Formula & Symmetry & Theory & Energy of mixing from MgCu2SiS2Se2 and MgCu2SiS2Te2 in the C2 structure [meV/atom] \\
\hline
triclinic MgCu2SiS2TeSe & P1, #1 & WC & 5.688 \\